Simulation summary

DFT-r2SCAN gives tetragonal (P42/nmc) HfO2 (clamped to the polar phase's (011) plane at +2% biaxial strain, in its own lowest orientation) (remark: not checked against measurements; the tetragonal cell is distorted, and is tetragonal only on average) a smallest of the three pseudocubic lattice parameters of 5.046 Å, a second-longest pseudocubic lattice parameter of 5.046 Å and a longest pseudocubic lattice constant of 5.352 Å.
DFT-r2SCAN predicts that tetragonal (P42/nmc) ZrO2 with La on 12.5% of the cation sites and compensating vacancies on 3.12% of the O sites (clamped to the polar phase's (111) plane at -2% biaxial strain, in its own lowest orientation, one quasi-random Zr28La4O62 cell) (remark: not checked against measurements; the tetragonal cell is distorted, and is tetragonal only on average) has a smallest of the three pseudocubic lattice parameters of 5.150 Å, a second-longest pseudocubic lattice parameter of 5.164 Å and a longest pseudocubic lattice constant of 5.260 Å.
r²SCAN+rVV10 gives cerium-alloyed ZrO2 in the tetragonal P42/nmc structure with the solute occupying 12.5% of cation positions and filling one by one the adjacent cation layers stacked along the a axis of the polar cell (stress-free, Zr28Ce4O64 cell) a smallest of the three pseudocubic lattice parameters of 5.122 Å, a second-longest pseudocubic lattice parameter of 5.123 Å and a longest pseudocubic lattice constant of 5.237 Å.
DFT-r2SCAN predicts that antipolar o-ZrO2 (Pbca) with uncompensated V_O on 1.56% of O sites (stress-free, Zr32O63 cell) (remark: not checked against measurements) has a smallest of the three pseudocubic lattice parameters of 5.046 Å, a second-longest pseudocubic lattice parameter of 5.090 Å and a longest pseudocubic lattice constant of 5.270 Å.
DFT (LDA) predicts that monoclinic (P21/c) HfO2 with Mg on 3.12% of the cation sites and compensating vacancies on 1.56% of the O sites (clamped to the polar phase's (111) plane at -2% biaxial strain, in its own lowest orientation, one quasi-random Hf31MgO63 cell) (remark: not checked against measurements; the monoclinic phase is strongly distorted) has a smallest of the three pseudocubic lattice parameters of 4.975 Å, a second-longest pseudocubic lattice parameter of 5.096 Å and a longest pseudocubic lattice constant of 5.279 Å.
DFT (LDA) predicts that charge-compensated Sc-doped tetragonal HfO2 (P42/nmc) with Sc on 12.5% of cation sites and vacancies on 3.12% of O sites (clamped to the polar phase's (111) plane at -2% biaxial strain, in its own lowest orientation, one quasi-random Hf28Sc4O62 cell) (remark: not checked against measurements; the tetragonal cell is distorted, and is tetragonal only on average) has a smallest of the three pseudocubic lattice parameters of 5.000 Å, a second-longest pseudocubic lattice parameter of 5.003 Å and a longest pseudocubic lattice constant of 5.065 Å.
DFT (LDA) predicts that charge-compensated Ca-doped tetragonal Hf0.25Zr0.75O2 (P42/nmc) with Ca on 3.12% of cation sites and vacancies on 1.56% of O sites (stress-free, one quasi-random Zr24Hf7CaO63 cell) (remark: not checked against measurements) has a smallest of the three pseudocubic lattice parameters of 5.033 Å, a second-longest pseudocubic lattice parameter of 5.034 Å and a longest pseudocubic lattice constant of 5.101 Å.
DFT (LDA) predicts that antipolar o-HfO2 (Pbca) with Si substituted at 6.25% of the cation sites (clamped to the polar phase's (001) plane at -3% biaxial strain, in its own lowest orientation, one quasi-random Hf30Si2O64 cell) (remark: not checked against measurements) has a smallest of the three pseudocubic lattice parameters of 4.800 Å, a second-longest pseudocubic lattice parameter of 5.051 Å and a longest pseudocubic lattice constant of 5.174 Å.
DFT (LDA) predicts that antipolar orthorhombic (Pbca) HfO2 with Zr on 75% of the cation sites, with the dopants filling adjacent cation planes in turn, normal to the polar phase's c axis (stress-free, Zr24Hf8O64 cell) has a smallest of the three pseudocubic lattice parameters of 4.977 Å, a second-longest pseudocubic lattice parameter of 5.023 Å and a longest pseudocubic lattice constant of 5.202 Å.
DFT-PBEsol predicts that Hf0.5Zr0.5O2 with the monoclinic P21/c structure, Bi acceptors on 18.8% of the cation sublattice, O-site vacancies (4.69%) providing charge compensation (stress-free, one quasi-random Hf13Zr13Bi6O61 cell) (remark: not checked against measurements) has a smallest of the three pseudocubic lattice parameters of 5.209 Å, a second-longest pseudocubic lattice parameter of 5.229 Å and a longest pseudocubic lattice constant of 5.397 Å.
DFT-r2SCAN predicts that ZrO2 with the monoclinic P21/c structure, Mg acceptors on 9.38% of the cation sublattice, O-site vacancies (4.69%) providing charge compensation (stress-free, one quasi-random Zr29Mg3O61 cell) (remark: not checked against measurements) has a smallest of the three pseudocubic lattice parameters of 5.162 Å, a second-longest pseudocubic lattice parameter of 5.188 Å and a longest pseudocubic lattice constant of 5.316 Å.
r²SCAN+rVV10 predicts that monoclinic (P21/c) ZrO2 with Y on 6.25% of the cation sites and compensating vacancies on 1.56% of the O sites (clamped to the polar phase's (001) plane at +1% biaxial strain, in its own lowest orientation, one quasi-random Zr30Y2O63 cell) (remark: not checked against measurements) has a smallest of the three pseudocubic lattice parameters of 5.127 Å, a second-longest pseudocubic lattice parameter of 5.270 Å and a longest pseudocubic lattice constant of 5.333 Å.
DFT (LDA) gives ZrO2 with the monoclinic P21/c structure, Gd acceptors on 6.25% of the cation sublattice, O-site vacancies (1.56%) providing charge compensation (clamped to the polar phase's (001) plane at -3% biaxial strain, in its own lowest orientation, one quasi-random Zr30Gd2O63 cell) (remark: not checked against measurements; the monoclinic phase is strongly distorted) a smallest of the three pseudocubic lattice parameters of 4.891 Å, a second-longest pseudocubic lattice parameter of 5.059 Å and a longest pseudocubic lattice constant of 5.415 Å.
DFT (LDA) gives tetragonal (P42/nmc) HfO2 with Ce on 6.25% of the cation sites (clamped to the polar phase's (111) plane at +1% biaxial strain, in its own lowest orientation, one quasi-random Hf30Ce2O64 cell) (remark: not checked against measurements; the tetragonal cell is distorted, and is tetragonal only on average) a smallest of the three pseudocubic lattice parameters of 5.039 Å, a second-longest pseudocubic lattice parameter of 5.052 Å and a longest pseudocubic lattice constant of 5.156 Å.
DFT-PBEsol predicts that Al:Hf0.5Zr0.5O2 in the antipolar Pbca phase, 6.25 cation% Al, with compensating V_O on 1.56% of O sites (stress-free, one quasi-random Hf15Zr15Al2O63 cell) (remark: not checked against measurements) has a smallest of the three pseudocubic lattice parameters of 4.993 Å, a second-longest pseudocubic lattice parameter of 5.052 Å and a longest pseudocubic lattice constant of 5.205 Å.
DFT-PBEsol predicts that Ce-substituted Hf0.5Zr0.5O2 (monoclinic, P21/c) with a Ce cation fraction of 6.25% (clamped to the polar phase's (001) plane at +2% biaxial strain, in its own lowest orientation, one quasi-random Hf15Zr15Ce2O64 cell) (remark: not checked against measurements) has a smallest of the three pseudocubic lattice parameters of 5.157 Å, a second-longest pseudocubic lattice parameter of 5.162 Å and a longest pseudocubic lattice constant of 5.366 Å.
r²SCAN+rVV10 predicts that Hf0.5Zr0.5O2:Ga (Pca2₁, 6.25% cation-site substitution, 1.56% of O sites vacant for charge balance) (clamped to the polar phase's (001) plane at +3% biaxial strain, in its own lowest orientation, one quasi-random Hf15Zr15Ga2O63 cell) (remark: not checked against measurements) has a smallest of the three pseudocubic lattice parameters of 4.942 Å, a second-longest pseudocubic lattice parameter of 5.178 Å and a longest pseudocubic lattice constant of 5.401 Å.
DFT (LDA) gives monoclinic (P21/c) Hf0.5Zr0.5O2 with Sr on 6.25% of the cation sites and compensating vacancies on 3.12% of the O sites (clamped to the polar phase's (001) plane at 0% biaxial strain, in its own lowest orientation, one quasi-random Hf15Zr15Sr2O62 cell) (remark: not checked against measurements) a smallest of the three pseudocubic lattice parameters of 5.002 Å, a second-longest pseudocubic lattice parameter of 5.219 Å and a longest pseudocubic lattice constant of 5.242 Å.
DFT (LDA) predicts that Ti-substituted ZrO2 (monoclinic, P21/c) with a Ti cation fraction of 6.25% (clamped to the polar phase's (001) plane at -2% biaxial strain, in its own lowest orientation, one quasi-random Zr30Ti2O64 cell) (remark: not checked against measurements) has a smallest of the three pseudocubic lattice parameters of 4.895 Å, a second-longest pseudocubic lattice parameter of 5.097 Å and a longest pseudocubic lattice constant of 5.302 Å.
r²SCAN+rVV10 predicts that HfO2 with the monoclinic P21/c structure, Pr acceptors on 12.5% of the cation sublattice, O-site vacancies (3.12%) providing charge compensation (stress-free, one quasi-random Hf28Pr4O62 cell) (remark: not checked against measurements) has a smallest of the three pseudocubic lattice parameters of 5.165 Å, a second-longest pseudocubic lattice parameter of 5.227 Å and a longest pseudocubic lattice constant of 5.316 Å.
DFT-r2SCAN gives Ga/Nb co-doped tetragonal HfO2 (P42/nmc) with 12.5% Ga and 12.5% Nb on the cation sites (stress-free, one quasi-random Hf24Ga4Nb4O64 cell) (remark: not checked against measurements; the tetragonal cell is distorted, and is tetragonal only on average) a smallest of the three pseudocubic lattice parameters of 5.012 Å, a second-longest pseudocubic lattice parameter of 5.029 Å and a longest pseudocubic lattice constant of 5.307 Å.
DFT-PBEsol gives lanthanum and fluorine co-doped monoclinic HfO2 (P21/c) with cation-site and anion-site dopant fractions of 12.5% and 6.25% respectively (stress-free, one quasi-random Hf28La4O60F4 cell) (remark: not checked against measurements) a smallest of the three pseudocubic lattice parameters of 5.210 Å, a second-longest pseudocubic lattice parameter of 5.213 Å and a longest pseudocubic lattice constant of 5.365 Å.
r²SCAN+rVV10 gives tetragonal (P42/nmc) HfO2 with Ta on 6.25% of the cation sites and N on 3.12% of the anion sites (stress-free, one quasi-random Hf30Ta2O62N2 cell) (remark: not checked against measurements; the tetragonal cell is distorted, and is tetragonal only on average) a smallest of the three pseudocubic lattice parameters of 5.048 Å, a second-longest pseudocubic lattice parameter of 5.069 Å and a longest pseudocubic lattice constant of 5.205 Å.
DFT (LDA) gives charge-compensated Sr-doped tetragonal Hf0.5Zr0.5O2 (P42/nmc) with Sr on 3.12% of cation sites and vacancies on 1.56% of O sites (clamped to the polar phase's (001) plane at +1% biaxial strain, in its own lowest orientation, one quasi-random Zr16Hf15SrO63 cell) (remark: not checked against measurements; the tetragonal cell is distorted, and is tetragonal only on average) a smallest of the three pseudocubic lattice parameters of 5.030 Å, a second-longest pseudocubic lattice parameter of 5.053 Å and a longest pseudocubic lattice constant of 5.259 Å.